DFT results

Formula & Symmetry & Case & Functional & Calculated E$_{gap}$ [eV] \\
\hline
AuCuSn$_{2}$ & P$\bar{3}$m1 & (10$\bar{1}$0) slab, film 11.0 angstroms in thickness & optB88-vdW & 0.00 \\